Al$_3$O$_7$P (R3m) / PBEsol+D3(BJ) / CBM effective mass: 0.43 m_0
C$_8$Hf$_2$Nb$_3$Ta$_3$ (P2/m) / MACE-MPA-0 (machine-learned potential) / formation energy from the elements: -0.7 eV/atom
As$_5$Bi$_3$Te$_6$ (Pm), (001)-plane biaxial strain: +1% / HSE06 / calculated bandgap: 0.0 eV
C$_3$Nb$_2$V$_2$ (C2/m) / r2SCAN / atomic volume: 11 Å^3/atom